Task: estimate the PBE result for the (11-20) surface of TiNbCN (space group R3m) (6.2 Å film).
Answer: work function φ 3.75 eV